DFT results

Within r2SCAN, copper zinc gallium telluride (CuZn$_2$GaTe$_4$) in #121 is found to have a lattice thermal conductivity along the most conductive direction at 300 K (BTE, r2SCAN) of 12.21 W/m·K.
delafossite copper indium oxide was studied in r2SCAN, where its lattice thermal conductivity along the most conductive direction at 300 K (BTE, r2SCAN) equals 37.55 W/m·K.
SrSnTeO6 in P312 was studied in r2SCAN, where its lattice thermal conductivity along the most conductive direction at 300 K (BTE, r2SCAN) equals 9.95 W/m·K.
Within r2SCAN, K2Si4O9 in P-1 is found to have a lattice thermal conductivity along the most conductive direction at 300 K (BTE, r2SCAN) of 2.14 W/m·K.
RbEr2CuS4 in Cmcm was studied in r2SCAN, where its lattice thermal conductivity along the most conductive direction at 300 K (BTE, r2SCAN) equals 4.95 W/m·K.
ordered MgSe$_{0.5}$S$_{0.5}$ in #166 (temperature: 300) was studied in r2SCAN+rVV10, where its lattice thermal conductivity along the most conductive direction at 300 K (BTE, r2SCAN) equals 6.09 W/m·K, its κ$_L$ (avg., isotopically pure, 300 K, r2SCAN-BTE) equals 6.28 W/m·K, its four-phonon contribution to the total scattering rate of heat-carrying phonons at 300 K (BTE, r2SCAN) equals 11.0 %, its cutoff MFP giving half of the total lattice thermal conductivity at 300 K by the BTE with the r2SCAN meta-GGA equals 15.9 nm, its lattice thermal conductivity κ$_a$ at 300 K from r2SCAN BTE calculations equals 6.09 W/m·K and its BTE-calculated b-direction phonon thermal conductivity κ$_{ph}$ at 300 K in r2SCAN equals 6.09 W/m·K.
Within r2SCAN+rVV10, HgGa4As4S in R3m is found to have a lattice thermal conductivity along the most conductive direction at 300 K (BTE, r2SCAN) of 7.88 W/m·K.
MgSnAsP in Cc (temperature: 300) was studied in r2SCAN, where its lattice thermal conductivity along the most conductive direction at 300 K (BTE, r2SCAN) equals 16.14 W/m·K, its κ$_L$ (avg., isotopically pure, 300 K, r2SCAN-BTE) equals 14.50 W/m·K, its four-phonon contribution to the total scattering rate of heat-carrying phonons at 300 K (BTE, r2SCAN) equals 8.6 %, its cutoff MFP giving half of the total lattice thermal conductivity at 300 K by the BTE with the r2SCAN meta-GGA equals 221.5 nm, its lattice thermal conductivity κ$_a$ at 300 K from r2SCAN BTE calculations equals 13.00 W/m·K and its BTE-calculated b-direction phonon thermal conductivity κ$_{ph}$ at 300 K in r2SCAN equals 13.05 W/m·K.
ordered BeGe$_{0.5}$Si$_{0.5}$As$_2$ in #82 was studied in r2SCAN, where its lattice thermal conductivity along the most conductive direction at 300 K (BTE, r2SCAN) equals 59.16 W/m·K.
chalcopyrite magnesium germanium diphosphide was studied in r2SCAN, where its lattice thermal conductivity along the most conductive direction at 300 K (BTE, r2SCAN) equals 25.86 W/m·K.
Within r2SCAN, lithium palladium oxide (Li$_8$PdO$_6$) in #148 is found to have a lattice thermal conductivity along the most conductive direction at 300 K (BTE, r2SCAN) of 5.71 W/m·K.
Al$_2$SiSe in #122 was studied in r2SCAN, where its lattice thermal conductivity along the most conductive direction at 300 K (BTE, r2SCAN) equals 18.40 W/m·K.
scandium indium sulfide (ScIn$_3$S$_6$) in #146 was studied in r2SCAN, where its lattice thermal conductivity along the most conductive direction at 300 K (BTE, r2SCAN) equals 3.09 W/m·K.
Within r2SCAN, Ca3CdO4 in Cmmm is found to have a lattice thermal conductivity along the most conductive direction at 300 K (BTE, r2SCAN) of 11.41 W/m·K.
Within r2SCAN+rVV10, Al2SbAs in I-42d is found to have a lattice thermal conductivity along the most conductive direction at 300 K (BTE, r2SCAN) of 42.71 W/m·K.
Ag$_2$BeGeO$_4$ in #82 was studied in r2SCAN, where its lattice thermal conductivity along the most conductive direction at 300 K (BTE, r2SCAN) equals 1.94 W/m·K, its κ$_L$ (avg., isotopically pure, 300 K, r2SCAN-BTE) equals 1.71 W/m·K, its four-phonon contribution to the total scattering rate of heat-carrying phonons at 300 K (BTE, r2SCAN) equals 32.6 %, its cutoff MFP giving half of the total lattice thermal conductivity at 300 K by the BTE with the r2SCAN meta-GGA equals 3.8 nm, its lattice thermal conductivity κ$_a$ at 300 K from r2SCAN BTE calculations equals 1.94 W/m·K and its BTE-calculated b-direction phonon thermal conductivity κ$_{ph}$ at 300 K in r2SCAN equals 1.94 W/m·K.
CaZn(CO3)2 in R-3 was studied in r2SCAN, where its lattice thermal conductivity along the most conductive direction at 300 K (BTE, r2SCAN) equals 4.51 W/m·K.
Within r2SCAN, BaC$_4$O$_4$ (barium squarate) in #140 is found to have a lattice thermal conductivity along the most conductive direction at 300 K (BTE, r2SCAN) of 4.49 W/m·K.
scandium aluminum oxide (Sc$_3$AlO$_6$) in #36 was studied in r2SCAN, where its lattice thermal conductivity along the most conductive direction at 300 K (BTE, r2SCAN) equals 5.65 W/m·K.
Within r2SCAN, chalcopyrite MgSnP$_2$ is found to have a lattice thermal conductivity along the most conductive direction at 300 K (BTE, r2SCAN) of 21.48 W/m·K and an increase in κ$_L$ from natural abundance to isotopically pure at 300 K in r2SCAN of 6.0 %.
Within r2SCAN+rVV10, copper magnesium aluminum selenide (CuMg$_2$AlSe$_4$) in #121 is found to have a lattice thermal conductivity along the most conductive direction at 300 K (BTE, r2SCAN) of 5.98 W/m·K.
ordered Ge$_{0.5}$Si$_{0.5}$O$_2$ in #82 was studied in r2SCAN, where its lattice thermal conductivity along the most conductive direction at 300 K (BTE, r2SCAN) equals 13.17 W/m·K.
4H-stannic sulfide was studied in r2SCAN+rVV10, where its lattice thermal conductivity along the most conductive direction at 300 K (BTE, r2SCAN) equals 15.90 W/m·K.
ordered MgTe$_{0.5}$Se$_{0.5}$ in #160 was studied in r2SCAN, where its lattice thermal conductivity along the most conductive direction at 300 K (BTE, r2SCAN) equals 14.13 W/m·K.
Within r2SCAN, RbLaS4 in P4/nbm is found to have a lattice thermal conductivity along the most conductive direction at 300 K (BTE, r2SCAN) of 2.55 W/m·K.
Within r2SCAN, potassium copper phosphide (K$_3$Cu$_3$P$_2$) in #166 is found to have a lattice thermal conductivity along the most conductive direction at 300 K (BTE, r2SCAN) of 1.25 W/m·K.
chalcopyrite silver selenogallate in #122 was studied in r2SCAN+rVV10, where its lattice thermal conductivity along the most conductive direction at 300 K (BTE, r2SCAN) equals 0.70 W/m·K and its relative increase in κ$_{ph}$ at T = 300 K with all elements monoisotopic (r²SCAN including dispersion forces) equals 0.83 %.
Within r2SCAN, CaAl$_2$Sb$_2$O$_7$ in #155 is found to have a lattice thermal conductivity along the most conductive direction at 300 K (BTE, r2SCAN) of 5.52 W/m·K.
ordered SnTe$_{0.875}$Se$_{0.125}$ in #160 (temperature: 300) was studied in r2SCAN (remark: without scattering by electrons), where its lattice thermal conductivity along the most conductive direction at 300 K (BTE, r2SCAN) equals 1.31 W/m·K, its κ$_L$ (avg., isotopically pure, 300 K, r2SCAN-BTE) equals 1.25 W/m·K, its lattice thermal conductivity κ$_a$ at 300 K from r2SCAN BTE calculations equals 1.31 W/m·K, its BTE-calculated b-direction phonon thermal conductivity κ$_{ph}$ at 300 K in r2SCAN equals 1.31 W/m·K and its κ$_L$ along c at 300 K (r2SCAN-BTE) equals 1.13 W/m·K.
Sr2AsBr in R-3m, rhombohedral was studied in r2SCAN+rVV10, where its lattice thermal conductivity along the most conductive direction at 300 K (BTE, r2SCAN) equals 2.46 W/m·K.
Within r2SCAN, ordered Mg$_{0.5}$Cd$_{0.5}$Se in #33 (temperature: 300) is found to have a lattice thermal conductivity along the most conductive direction at 300 K (BTE, r2SCAN) of 5.33 W/m·K, a κ$_L$ (avg., isotopically pure, 300 K, r2SCAN-BTE) of 4.87 W/m·K, a four-phonon contribution to the total scattering rate of heat-carrying phonons at 300 K (BTE, r2SCAN) of 17.1 %, a cutoff MFP giving half of the total lattice thermal conductivity at 300 K by the BTE with the r2SCAN meta-GGA of 131.0 nm, a lattice thermal conductivity κ$_a$ at 300 K from r2SCAN BTE calculations of 4.41 W/m·K and a BTE-calculated b-direction phonon thermal conductivity κ$_{ph}$ at 300 K in r2SCAN of 4.52 W/m·K.
Within r2SCAN+rVV10, silver copper aluminum sulfide (AgCuAl$_2$S$_4$) in #121 is found to have a lattice thermal conductivity along the most conductive direction at 300 K (BTE, r2SCAN) of 4.20 W/m·K.